gas-phase ligand exchange between RhCl₃ and Al(N(CH₃)₂)3 to form Rh(N(CH₃)₂)Cl₂ and Al(N(CH₃)₂)2Cl was studied in ωB97X-D3(BJ) (remark: a ground state's spin is unsure), where its Rh-N distance (new bond, first product) equals 1.86 Å, its MBO(Rh–N) for the new bond in the first product equals 1.03 and its Hirshfeld charge of Rh in the first product equals 0.41 e.